Calculated properties

Within DFT-HSE06, a (101)-oriented surface of Ti4SiBi2 (I4/mcm, tetragonal) (4.4 Å slab) (remark: doubtful: it includes the strain energy of another functional's geometry) is found to have a surface energy γ of 1.33 J m⁻².

A 2D form of ordered PdSe0.5S1.5 (Pc, monoclinic) (1 layer thick) was studied in rVV10, where its ΔEf equals -0.25 eV/atom.

MgHgZn4Te6 (Cm, monoclinic) was studied in DFT-PBEsol, where its Voigt–Reuss–Hill shear modulus equals 18.64 GPa, its VRH Young's modulus equals 49.21 GPa and its Poisson's ratio νH in the Hill approximation equals 0.320.

Within DFT-r2SCAN, a neutral missing carbon atom (VC) (site 1 of 2) in Zr6C3N2 (C2/m, monoclinic) (33-atom supercell) is found to have a mean outward relaxation of the nearest neighbours around the defect of 0.064 Å and a displacement d_max of the most displaced host atom of 0.072 Å.

A neutral hydrogen interstitial (H_i) in ordered InAs0.6Sb0.4 (C2/m, monoclinic) (relative to the pure elements, supercell of 30 atoms) was studied in DFT-r2SCAN, where its E_f equals 0.34 eV.

A (11-20)-oriented surface of RbAlPH (P6_3mc, hexagonal) (7.9 Å slab) was studied in PET-OMat-S (machine-learned potential), where its surface energy γ equals 0.42 J m⁻².

Within MACE-MPA-0 (machine-learned potential), Co6BSnPb (F-43m, cubic) is found to have a ΔEf of 0.10 eV/atom.

Fe4CoGa (Cm, monoclinic) was studied in DFT-r2SCAN, where its ΔEf equals -0.14 eV/atom.

Sulfur replacing fluorine (SF) (6-fold site) in layered perovskite potassium tetrafluorozincate (1 in every 20 substituted) was studied in r2SCANh, where its theoretical widest band gap in the vicinity of the Fermi level equals 3.487 eV, its theoretical energy gap between occupied and unoccupied states equals 1.781 eV, its M_tot per cell equals 1 μ_B and its highest spin magnetic moment among all atomic sites equals 0.613 μ_B.

Indium replacing aluminum (InAl) (site 2 of 4) in TiWPt2Al4 (Pmm2, orthorhombic) (1 in every 16 substituted) was studied in DFT-r2SCAN, where its lattice constant a equals 3.887 Å, its unit cell dimension b equals 4.031 Å, its c-axis length equals 7.848 Å, its average distance from the impurity site to the 12 nearest atoms equals 2.835 Å and its volume change per atom equals 1.422 %.

Within BLYP, a (001) film of Sc2Ti2CBi2 (about 15 Å thick (on the ordered crystal's own axes), with Hf for the outermost Sc) (remark: doubtful) is found to have a work function φ of 2.83 eV.

Within DFT-PBEsol, PtNiGe2 (P2_1/m, monoclinic) is found to have a ΔEf of -0.45 eV/atom.